Simulation summary

Crystal; Symmetry; System; Method; Remark; Result; experiment
Li2AgBr3; C2/m; (010) surface, 18.0 Å film; PBE0@PBE; -; ionization energy 7.2 eV; -
(110) chalcopyrite CuInSe2 surface; I-42d, No. 122; 6.1 Å film; PBEsol; -; calculated E_gap 0.6 eV; bulk CuInSe2 (chalcopyrite, I-42d): band gap 1.0 eV (298 K)
(001) MoSi2-type Au2Al surface; I4/mmm, No. 139; 8.8 Å film; PBEsol; -; calculated E_gap 0.0 eV; bulk Au2Al (phase not stated): band gap 0 eV (metallic, no gap)
NiSnBr6; R3, No. 146; atomically thin sheet, 2 layers; HSEsol; -; highest spin moment of any atom 1.578 Bohr magnetons; -
GeFe2O4; I41/amd, No. 141; antimony-on-germanium substitution (SbGe), 1 in 4; vdW-DF2; -; "density of electronic states g(E) within roughly 0.4 eV on either side of the Fermi level 0.492 states/eV per atom; spin polarization P close to the Fermi level -85.84 %; total spin moment ms of the cell 31.63 Bohr magnetons; highest spin moment of any atom 3.517 Bohr magnetons"; -
(001) ZrTi2N3 surface; Immm, No. 71; 9.3 Å film; PBEsol; doubtful: it includes the strain energy of another functional's geometry; surface formation energy 3.1 J m-2; -
Ta2Se3S; -; sheet; PBEsol; -; E_form -0.9 eV/atom; -
(100) WMoO4 surface; Cmmm, No. 65; 7.0 Å film; PW91; doubtful: it includes the strain energy of another functional's geometry; surface formation energy 1.4 J m-2; -